When AlGaAs₂(001) covered by CuTe is calculated with r²SCAN with HSE06 band edges (remark: this method failed its lab check), the n-type Schottky barrier is 0.77 eV and the p-type Schottky barrier is 0.97 eV.
We ran r²SCAN+rVV10 with HSE06 band edges on Cu₂SnTe₃(101)/CaAgAs(10-10) (remark: this method failed a lab check: a barrier's change between two metals on one substrate) and found that its n-type Schottky barrier is 0.20 eV and its p-type Schottky barrier is -0.14 eV.
When NbAs(001)/SrS(100) is calculated with r²SCAN+rVV10 with HSE06 band edges (remark: this method failed a lab check: a barrier's change between two metals on one substrate), the n-type Schottky barrier is 2.17 eV and the p-type Schottky barrier is 1.25 eV.
When FeB(001)/hexagonal CuAlO₂(10-10) is calculated with r²SCAN+rVV10 with HSE06 band edges (remark: this method failed a lab check: a barrier's change between two metals on one substrate), the n-type Schottky barrier is 1.15 eV and the p-type Schottky barrier is 2.35 eV.
When Fe(110)/BiFeO₃(11-20) is calculated with r²SCAN+rVV10 with HSE06 band edges (remark: this method failed a lab check: a barrier's change between two metals on one substrate), the n-type Schottky barrier is 0.96 eV and the p-type Schottky barrier is 2.42 eV.
We ran r²SCAN+rVV10 with HSE06 band edges on BiOBr monolayer/Al(100) (remark: this method failed a lab check: a barrier's change between two contacts, against spectra) and found that its n-type Schottky barrier is -0.411 eV.
We ran r²SCAN+rVV10 with HSE06 band edges on Ca(110)/CsPbF₃(110) (remark: this method failed a lab check: a barrier's change between two metals on one substrate) and found that its n-type Schottky barrier is 0.48 eV.
We ran r²SCAN+rVV10 with HSE06 band edges on NbP(001)/SrCeN₂(10-14) (remark: this method failed a lab check: a barrier's change between two metals on one substrate) and found that its n-type Schottky barrier is 1.46 eV and its p-type Schottky barrier is 0.51 eV.
We ran r²SCAN with HSE06 band edges on InAlAs₂(001) covered by IrSn₂ (remark: this method failed its lab check) and found that its n-type Schottky barrier is 0.79 eV and its p-type Schottky barrier is 0.57 eV.
We ran r²SCAN with hybrid band edges on the AlO₀.₆N₀.₆/4H-SiC interface (remark: a learned potential made the glass; this method failed a lab check: barrier for electrons) and found that its barrier height for electrons going from 4H-SiC to AlO0.6N0.6 is 0.449 eV.
We ran r²SCAN with HSE06 band edges on CdZnTe₂(001) covered by Cr (remark: this method failed a lab check: a barrier's change between two contacts on one III–V crystal; this method failed a lab check: a barrier's change between two nitrides or other such compounds on Si or Ge) and found that its n-type Schottky barrier is 0.62 eV and its p-type Schottky barrier is 0.85 eV.
When the orthorhombic perovskite-structured LaInO₃(010)–Nb(110) interface is calculated with r²SCAN+rVV10 with HSE06 band edges (remark: the interface didn't stay intact), the n-type Schottky barrier is 0.75 eV.